EAM (force field) gives Pt4CoCu5 (C2/m, #12) a lowest optical-branch frequency at the BZ center (negative for an imaginary mode) of 55.36 cm⁻¹.
PET-OMAD-S+D3(BJ) (machine-learned potential) predicts that Zn4SbP3Br4 (Cm, #8) has a lowest optical-branch frequency at the BZ center (negative for an imaginary mode) of 42.77 cm⁻¹.
SOGGA11 gives ordered In0.2Al0.8P0.8Sb0.2 (Imm2, #44) a lowest optical-branch frequency at the BZ center (negative for an imaginary mode) of 11.83 cm⁻¹.
EAM (force field) gives CoCu2Pt2Pd4 (Imm2, #44) a lowest optical-branch frequency at the BZ center (negative for an imaginary mode) of 86.13 cm⁻¹.
MACE-MPA-0 (machine-learned potential) predicts that MgCoAl4O8 (F-43m, #216) has a lowest optical-branch frequency at the BZ center (negative for an imaginary mode) of 195.0 cm⁻¹.
PET-OMat-S+D3(BJ) (machine-learned potential) gives Sc2SSeTe (Pm, #6) a lowest optical-branch frequency at the BZ center (negative for an imaginary mode) of 63.12 cm⁻¹.
PBEsol predicts that LuAgMo2O8 (P-3m1, #164) has a lowest optical-branch frequency at the BZ center (negative for an imaginary mode) of -48.32 cm⁻¹, an average ε∞ of 3.865, an isotropically averaged refractive index n(λ → ∞) of 1.966 and a birefringence (ne − no) of -0.175.
SevenNet-0 (machine-learned potential) gives Mn4PtNi5 (C2/m, #12) a lowest optical-branch frequency at the BZ center (negative for an imaginary mode) of 49.63 cm⁻¹.
PBEsol gives NbRuCoIr (F-43m, #216) a lowest optical-branch frequency at the BZ center (negative for an imaginary mode) of 36.51 cm⁻¹.
MACE-MPA-0+D3(BJ) (machine-learned potential) gives NaLi2Rh3Se6 (R-3, #148) a lowest optical-branch frequency at the BZ center (negative for an imaginary mode) of 80.12 cm⁻¹.
HSE06 predicts that Ta2MoSi2 (P4/mbm, #127) has a lowest optical-branch frequency at the BZ center (negative for an imaginary mode) of 96.08 cm⁻¹.
r2SCAN predicts that CoAu4Ni2Cu (P4mm, #99) (remark: doubtful) has a lowest optical-branch frequency at the BZ center (negative for an imaginary mode) of 45.16 cm⁻¹.
r2SCAN gives ordered CuGaS1.5Te0.5 (C2, #5) a lowest optical-branch frequency at the BZ center (negative for an imaginary mode) of 73.68 cm⁻¹.
PET-OMat-S (machine-learned potential) predicts that Mn2Ti3AlS8 (R-3m) has a lowest optical-branch frequency at the BZ center (negative for an imaginary mode) of -50.81 cm⁻¹.
PBEsol predicts that CaPb2Te3 (P-3m1) has a lowest optical-branch frequency at the BZ center (negative for an imaginary mode) of 47.77 cm⁻¹.
MACE-MPA-0 (machine-learned potential) predicts that Nb2Co3Al3 (P4mm, #99) has a lowest optical-branch frequency at the BZ center (negative for an imaginary mode) of 134.4 cm⁻¹.